SnSiGe2 (space group R3m), neutral Sn vacancy, 28-atom cell, from the pure elements / SevenNet-0 (machine-learned potential) / ΔE$_{f}$ 0.81 eV
Ge9 Si2 Sn1 (space group #156), neutral Ge$_\text{Si}$ defect (site 1 of 2), 36 atoms per supercell, pure elements as reference / PET-MAD-S 1.6 (machine-learned potential) / ΔE$_{f}$ -0.07 eV
Bi1 Sb1 Te3, Si$_\text{Sb}$ defect in a sheet, in-plane strain ε$_{xx}$ = ε$_{yy}$ = +0.8%, 25% Si / WC / E$_{vac}$ − E$_{F}$ 4.93 eV
rutile iridium dioxide, N$_\text{O}$ defect, substitution level 1/16 / PBEsol / energy of substitution 1.69 eV
3R-MoS2 (space group R3m), sheet, 1 layer / LDA / calculated minimum direct band gap 1.805 eV
Hg3 Mg2 Te6 Zn1 (space group #8) / SevenNet-l3i5 (machine-learned potential) / atomic volume 35.0 Å3/atom
Ba1 Hf1 La2 O6, slab model of the (001) surface, thickness: approx. 9 Å, indexing: ordered cell, substitution: Bi for outermost La / PBEsol / average nearest-neighbor distance 2.160 Å / geometric thickness (center to center of the outermost atoms) 7.764 Å / distance from a substituted site to the nearest host atom in the film 2.143 Å
Pb6 S5 Se1 (space group #12) / r2SCAN / calculated band gap 0.76 eV
rhombohedral LN (11$\bar{2}$0) (space group #161), 10.3 Å thick / PBEsol / VBM depth below vacuum 6.98 eV
ordered PbS$_{0.2}$Se$_{0.4}$Te$_{0.4}$ (010) (space group #160), 4.4 Å thick / LDA / electron affinity (EA) 3.75 eV
O4 Ru1 Ti1 (100) (space group #65), 6.5 Å thick / PBE / E$_{vac}$ − E$_{F}$ 5.72 eV
Ca1 Mg1 Te4 (space group #14) / PBEsol / formation energy per atom -0.77 eV per atom